bare RuAl(110), surface Ru atom (bonded to 6 Al and 4 Ru, and to F of the adsorbate; level with the adsorbate-free surface's top heavy atom) beside intact adsorbed WF6, coverage 1.00 per nm²
functional: PBEsol ΔSCF on r2SCAN+rVV10 geometries
remark: its lab check passed, but had no case like this; partly dissociated, with a bond stretched by over 18%; at best metastable, as a reacted form is lower
ΔBE(Ru 3d5/2) vs. the substrate peak: -0.02 eV